First-principles data

With HSE, we obtain for hydrogen interstitial (H_i) in a-InGaZnO4 quenched at a rate of 270 K/ps (N = 168 atoms, sample 6) (remark: a learned potential made the glass; not checked against measurements; the RPA puts such levels lower in energy) a position of the (+1/-1) defect level below the bottom of the conduction band (energetically most favourable site for each charge, hydride centres only at -1) of -0.98 eV and a CTL (+1/-1) depth from the CBM, most stable site at each charge of -0.41 eV.

Calculations on H_i in a-In-Ga-Zn-O (In:Ga:Zn = 2:1:1) (N = 171 atoms, sample 8) with HSE (remark: a learned potential made the glass; not checked against measurements; the RPA puts such levels lower in energy) yield a position of the (+1/-1) defect level below the bottom of the conduction band (energetically most favourable site for each charge, hydride centres only at -1) of -1.16 eV and a CTL (+1/-1) depth from the CBM, most stable site at each charge of -0.66 eV.

Calculations on O_i in a-In-Ga-Zn-O (In:Ga:Zn = 1:1:4) (at a site where it rests at charge 0 as a peroxide ion, with O bonded to Zn at 1.94 Å, Zn at 1.94 Å, In at 2.54 Å, and O bonded to In at 2.12 Å, Zn at 2.21 Å) with r²SCAN (remark: a learned potential made the glass; not checked against measurements, and a related check on crystals missed; the RPA puts such levels lower in energy; one site in one model) yield a charge-state transition level (-2/0) under the CBM of 0.78 eV.

With HISS, we obtain for self-trapped holes (peroxide, charge state +2) in amorphous In-Ga-O (In:Ga = 3:1) (on atoms no more than a few Å from an O site at the VB top that originally had one Ga–O bond of 1.82 Å and In–O bonds of 2.06 and 2.10 Å) (remark: a learned potential made the glass; not checked against measurements, and a related check on crystals missed; one site in one model) a charge-state transition level (0/+2) under the CBM of 1.44 eV and a charge-state transition level (0/+2) referenced to the VBM of 1.78 eV.

Calculations on N_O in amorphous In-Zn oxide (In:Zn = 2:1) (original O-site coordination: 1 Zn + 3 In at 2.09, 2.15, 2.17 and 2.21 Å, respectively) with r²SCAN (remark: a learned potential made the glass; not checked against measurements, and a related check on crystals missed; a single hole may be bound too weakly; one site in one model) yield a donor ionization energy (0/+1) of 0.11 eV and a charge-state transition level (0/+1) referenced to the VBM of 0.61 eV.

With DD-PBE0, we obtain for a single F-for-O substitution in an amorphous oxide with cation composition In:Ga:Zn = 4:1:1 (on a threefold-coordinated O site with In neighbors at 2.08, 2.12 and 2.13 Å in the pristine host) (remark: a learned potential made the glass; not checked against measurements; one site in one model; the ion has left its site, so it's more like an interstitial near a neutral vacancy; includes a lasting rearrangement of the glass) a charge-state transition level (-1/+1) under the CBM of -0.53 eV.

With HSE, we obtain for interstitial molecular O2 in amorphous In-Ga-Zn-O with In:Ga:Zn of 3:1:2 (site next to a void, relaxing at q = 0 to triplet O2 with no O–metal bonds) (remark: a learned potential made the glass; not checked against measurements, and a related check on crystals missed; one site in one model; includes a lasting rearrangement of the glass) a charge-state transition level (-2/0) under the CBM of 0.73 eV, a charge-state transition level (-1/0) under the CBM of 1.21 eV and a charge-state transition level (-2/-1) under the CBM of 0.25 eV.

Calculations on an O vacancy in amorphous In-Ga-Zn oxide (In:Ga:Zn = 1:3:6) (154-atom sample no. 7) with DD-PBE0 (remark: a learned potential made the glass; not checked against measurements) yield a CTL (+2/0) depth from the CBM, most stable site at each charge of 0.64 eV.

Calculations on an O vacancy holding two H in amorphous In-Zn oxide (In:Zn = 1:1) (mean over sites) with DD-PBE0 (remark: a learned potential made the glass; not checked against measurements) yield a charge-state transition level (0/+2) under the CBM of -0.77 eV and a (+2/0) charge transition level below the conduction band minimum, after any downhill hop in each charge state of -0.60 eV.

Calculations on interstitial oxygen in amorphous gallium zinc oxide (Ga:Zn = 1:1) (site hosting a peroxide (O₂²⁻) unit at defect charge 0, one O lying 1.96 and 1.98 Å from two Zn atoms, the other 1.91 Å from Ga and 2.17 Å from Zn) with r²SCAN (remark: a learned potential made the glass; not checked against measurements, and a related check on crystals missed; the RPA puts such levels lower in energy; one site in one model) yield a charge-state transition level (-2/0) under the CBM of 1.09 eV.

Calculations on a single Cl-for-O substitution in an amorphous oxide with cation composition In:Ga:Zn = 3:1:1 (where the host O atom was bonded to Zn at 1.96, 2.06 and 2.14 Å and to In at 2.08 Å) with r²SCAN (remark: a learned potential made the glass; not checked against measurements; one site in one model; the ion has left its site, so it's more like an interstitial near a neutral vacancy; in a larger cell the conduction band may take its electrons) yield a charge-state transition level (-1/+1) under the CBM of -1.04 eV.

With HSE06 (relaxed in HSE06), we obtain for N on O's site in amorphous In2O3 (at an O site originally bonded to In at 2.12 Å, In at 2.15 Å, In at 2.17 Å, In at 2.47 Å) (remark: a learned potential made the glass; not checked against measurements, and a related check on crystals missed; one site in one model; includes a lasting rearrangement of the glass) a donor ionization energy (0/+1) of -0.17 eV, a charge-state transition level (-1/+1) referenced to the VBM of 1.95 eV and a charge-state transition level (0/+1) referenced to the VBM of 2.27 eV.